First-principles data

crystal & symmetry & case & method & remark & result \\
\hline
clean (101) face of TiO$_{2}$ in the anatase structure & - & F atom (bonded to N; one of 3 alike) of intact adsorbed NF3, coverage 0.86 per nm² & r2SCAN on r2SCAN+rVV10 geometries & at best metastable, as a reacted form is lower & Bader effective charge of fluorine in the ground state -0.28 e \\
Si(100)(2×1) with 0.5 ML NH$_{2}$ and 0.5 ML H paired on each dimer, with NH$_{2}$ confined to one side of the row & - & F atom (bonded to Cl; accepting an H bond from N; one of 3 alike) of intact adsorbed ClF3, coverage 0.85 per nm² & r2SCAN on r2SCAN+rVV10 geometries & at best metastable, as a reacted form is lower; less sure, as electrons probably drifted into a level that the hole pulls down & final-state partial charge on F from Bader analysis, including the charge of the core hole 0.03 e; screening electrons gained by the adsorbate with the core hole (Bader count, which overstates charge transfer) 0.25 \\
(111) surface of TiN with a full NH overlayer where the next nitrogen layer would lie & - & F atom (bonded to B; accepting an H bond from N; one of 3 alike) of intact adsorbed BF3, coverage 1.08 per nm² & r2SCAN on r2SCAN+rVV10 geometries & an idealized termination & Bader effective charge of fluorine in the ground state -0.85 e; final-state partial charge on F from Bader analysis, including the charge of the core hole -0.03 e; screening electrons gained by the adsorbate with the core hole (Bader count, which overstates charge transfer) 0.20; full span of initial-state F 1s XPS shifts within the set of like atoms (highest − lowest) 0.13 eV \\
single F atom inserted into amorphous Ta$_{50}$Si$_{20}$N$_{30}$ & - & in one cell, at the highest saddle of the easiest endless path, with nearby atoms Ta 2.11, Ta 2.17, N 2.31, N 2.37, Ta 2.40, Ta 2.48, Ta 2.65 Å away & r²SCAN & a learned potential made the glass & F net atomic charge (Bader partitioning) -0.82 e; F partial volume (approx.) 12.8 Å³; greatest distance moved by a host atom (one of the nitrogen atoms) 0.60 angstrom \\
a-HfO$_{2}$ (6.7 F/nm²) & - & F atom (bonded to Mo; one of 3 alike) of intact adsorbed MoF6, coverage 0.84 per nm² & r2SCAN on r2SCAN+rVV10 geometries & one small patch, and a learned potential made the glass; the surface is metastable, as it has a lower form; a bond of the surface opens; less sure, as electrons probably drifted into a level that the hole pulls down & final-state partial charge on F from Bader analysis, including the charge of the core hole 0.05 e; screening electrons gained by the adsorbate with the core hole (Bader count, which overstates charge transfer) 0.29 \\
bare (0001)-oriented β-Si$_{3}$N$_{4}$ surface & - & F atom (bonded to Si of the surface; one of 3 alike) of reacted ClF3 (split into Cl (on N) and 3 × F (on Si)), coverage 0.67 per nm² & r2SCAN on r2SCAN+rVV10 geometries & the surface is metastable, as it has a lower form; other products may be lower & Bader effective charge of fluorine in the ground state -0.84 e; final-state partial charge on F from Bader analysis, including the charge of the core hole -0.02 e; screening electrons gained by the adsorbate with the core hole (Bader count, which overstates charge transfer) 0.17; full span of initial-state F 1s XPS shifts within the set of like atoms (highest − lowest) 0.25 eV \\
bare, unpassivated ($\bar{1}$11) surface of the monoclinic polymorph of ZrO$_{2}$ & - & F atom (bonded to N; one of 3 alike) of intact adsorbed NF3, coverage 0.75 per nm² & r2SCAN on r2SCAN+rVV10 geometries & at best metastable, as a reacted form is lower & Bader effective charge of fluorine in the ground state -0.29 e \\
Ta$_{2}$AlC & No. 194 & V_Al–F complex, F next to 2 Al and 2 Ta & r²SCAN & - & partial charge on fluorine from Bader analysis -0.97 e; volume of the F atom's Bader basin 11.1 Å³ \\
monoclinic HfO$_{2}$(010) slab contacted on both sides by TiN(001), with a surplus of 7.5 O atoms nm⁻² & - & added F atom (bonded to 3 Ti at 2.04 to 2.47 Å and 1 Hf at 2.69 Å; 0.6 Å outside the electrode's outer plane) at interstitial F (0.6 Å outside the electrode's outer plane) in a stack & r²SCAN & one small model of the interface; includes a wider rearrangement of the stack; atoms move off their sites & Bader atomic charge Q$_{B}$(F) in the electronic ground state -0.80 e \\
partially F-terminated AlN(0001) (three F to every four top Al atoms) & - & surface F atom (bonded to Al, and to Al of the adsorbate; 0.1 Å below the adsorbate-free surface's top heavy atom; one of 2 alike) beside intact adsorbed AlCl3, coverage 1.00 per nm² & r2SCAN on r2SCAN+rVV10 geometries & the slab has an unscreened polarization field; partly dissociated, with a bond stretched by over 18%; at best metastable, as a reacted form is lower; a bond of the surface opens & Bader effective charge of fluorine in the ground state -0.89 e; final-state partial charge on F from Bader analysis, including the charge of the core hole -0.08 e \\
α-Al$_{2}$O$_{3}$ & No. 167 & (La$_{Al}$ + F$_{O}$) complex, charge +1, atom: F with 3 Al at 1.92 to 2.17 Å and 1 La at 2.57 Å, part of the defect & r²SCAN & - & ground-state partial charge on fluorine from Bader analysis -0.92 e \\
fluorite CaF$_{2}$ & - & (H$_{i}$ + La$_{Ca}$) complex, charge 0 & r²SCAN & - & F Bader charge averaged over 4 atoms located 2.1 Å from the center of the defect -0.83 e; Ca Bader charge averaged over 2 atoms located 3.0 Å from the center of the defect 1.69 e; F Bader charge averaged over 4 atoms located 3.3 Å from the center of the defect -0.84 e; F Bader charge averaged over 3 atoms located 3.4 Å from the center of the defect -0.84 e; q$_{Bader}$(F) for one atom 3.5 Å from the defect center -0.85 e \\
4H-SiC & P63mc & Mg on Si's site next to interstitial F, 4H polytype, charge -1, on the Si site with 4 C at 1.88 to 1.89 Å, atom: F with 1 C at 1.44 Å and 1 Mg at 1.77 Å, part of the defect & r²SCAN & - & ground-state partial charge on fluorine from Bader analysis -0.75 e \\
MoSi$_{2}$ & No. 139 & interstitial fluorine diffusion, at the highest saddle for diffusion in three dimensions, F next to 2 Si and 2 Mo & r²SCAN & - & partial charge on fluorine from Bader analysis -0.97 e; volume of the F atom's Bader basin 8.0 Å³ \\